First-principles data

Q: What does r2SCAN meta-GGA give for GeAs3S6 (No. 146)?
A: The lowest principal plasma energy is 1.56 eV, the ratio of the second-largest to the largest principal plasma energy is 1, the flat-surface absorptance averaged over the solar spectrum is 73 %, the −Re(ε)/Im(ε) at a wavelength of 1064 nm is 0.00, the reflectance (1064 nm) is 23 % and the ΔR between polarizations at 1064 nm is 6 points.